DFT results

Formula	Space group	Method	Computed E_g [eV]
Mg2ZnN2	I4/mmm, no. 139	GW (G₀W₀@r2SCAN)	1.61